Simulation summary

| formula | case | functional | remark | segregation energy from an interstitial site in bulk Ru (negative if bound) (most stable site) [eV] |
|---|---|---|---|---|
| O at the Σ7 symmetric tilt grain boundary with [0001] tilt axis and (21-30) boundary plane in hcp Ru | Γ = 1/0.61 atoms/nm² | RPBE | the same calculation in r2SCAN missed its lab check | -1.88 |